Simulation summary

Calculations on perovskite YGaO3 (Pnma) with M06-2X yield a calculated widest gap near the Fermi level of 9.858 eV and a calculated gap between filled and empty levels of 9.858 eV.
Calculations on Hf replacing Lu in tetragonal LuPt2Si2 (P4/nmm) (1 out of 8) with LDA yield a density of states within about 0.4 eV of the Fermi level of 0.446 states/eV per atom.
With SevenNet-l3i5 (machine-learned potential), we obtain for K3Ba6BiSb2O3 (C2/m) a volume of 31.9 Å³/atom.
With r²SCAN+D3(BJ)-ATM, we obtain for 1T-hafnium disulfide (P-3m1) a calculated widest gap near the Fermi level of 1.390 eV and a calculated gap between filled and empty levels of 1.390 eV. As measured, it has a band gap of 1.9 eV.
With HSE12s, we obtain for the hexagonal KCuTe (11-20) surface (P63/mmc) (11.0-Å-thick slab) a calculated band gap of 2.28 eV.
With LDA, we obtain for a neutral missing Si atom in orthorhombic Ba2Au3Si (Pmm2) (periodic cell with 24 atoms) a density of states within about 0.4 eV of the Fermi level of 0.525 states/eV per atom.
Calculations on a neutral Sb-on-P antisite in Sc6AsP2Sb3 (C2/m) (36-atom cell) with r²SCAN yield a density of states within about 0.4 eV of the Fermi level of 0.189 states/eV per atom.
Calculations on CrAg3S4 (Fmm2) with SevenNet-0 (machine-learned potential) yield a volume of 22.5 Å³/atom.
With GGA-PBEsol, we obtain for the rhombohedral tungsten diboride (11-20) surface (R-3m) (4.5-Å-thick slab) a surface energy of 3.22 J/m2.
With r²SCAN, we obtain for Al substituting for Sn in Pd6Sn2P (P31m) (1 in 12) a lattice constant a of 6.935 Å, a lattice constant c of 3.446 Å, a mean distance from the doped site to its 9 nearest neighbours of 2.633 Å and a change in volume per atom of -0.861 %.
Calculations on tetragonal Hf5NbFe4 (P4/mmm) with GGA-PBEsol (remark: doubtful) yield a density of states within about 0.2 eV of the Fermi level of 0.542 states/eV per atom.
With MACE-MPA-0 (machine-learned potential), we obtain for monoclinic PbAl2TiO6 (C2/c) a formation energy of -2.75 eV/atom.
With HSE, we obtain for a film with its surfaces parallel to the (100) planes of Ti2Nb3Ru5 (slab thickness ca. 13 Å, Miller indices {211} referred to the underlying cubic lattice) a calculated band gap of 0.00 eV.
With LDA, we obtain for a (001) film of Zr3Se4 (about 12 Å thick, with Te for the outermost Se) a density of states within about 0.2 eV of the Fermi level of 0.440 states/eV per atom.
With HSE, we obtain for Cu substituting for Cd (site 1 of 2) in Mg5Cd3S8 (P-4) (1 in 6) a calculated widest gap near the Fermi level of 2.707 eV, a calculated gap between filled and empty levels of 0.000 eV, a net spin moment of the cell of 1 μB and a largest spin moment on one atom of 0.383 μB.
Calculations on orthorhombic CsCeCdSe3 (Cmcm) with HSE12s (remark: doubtful) yield a calculated widest gap near the Fermi level of 3.141 eV and a calculated gap between filled and empty levels of 3.141 eV. As measured, CsCeCdSe3 (Cmcm) has a band gap of 2.4 eV (orthorhombic).
Calculations on rhombohedral Ti2GaC (R3m) with HSE yield a bulk modulus of 153 GPa.
Calculations on orthorhombic Ca4Zn3Cd (Fmmm) with WC yield a density of states within about 0.4 eV of the Fermi level of 0.653 states/eV per atom.
With GGA-PBEsol, we obtain for a substitutional Cu impurity in hcp iron (1 out of 36) (remark: doubtful) a lattice constant a of 2.433 Å, a lattice constant c of 3.870 Å, a mean distance from the doped site to its 12 nearest neighbours of 2.447 Å and a change in volume per atom of 1.051 %.
Calculations on the (101) surface of HfTa4Si3 (I4/mcm) (4.5 Å film) with r²SCAN yield a calculated band gap of 0.00 eV.
Calculations on Se replacing Cl in rhombohedral Rb3LaCl6 (R-3) (1 out of 18) with r²SCAN+D3(BJ) yield a calculated widest gap near the Fermi level of 2.628 eV and a calculated gap between filled and empty levels of 1.033 eV.
Calculations on the monoclinic Zr2NiCu (001) surface (P21/m) (11.9-Å-thick slab) with GGA-PBEsol yield a surface energy of 2.15 J/m2.
With GGA-PBEsol, we obtain for the tetragonal CsBr2 (110) surface (I4/mmm) (6.9-Å-thick slab) an ionization energy of 5.63 eV.
With MGGAC, we obtain for the trigonal Cd3STe2 (11-20) surface (P3m1) (11.1-Å-thick slab) an ionization energy of 6.01 eV.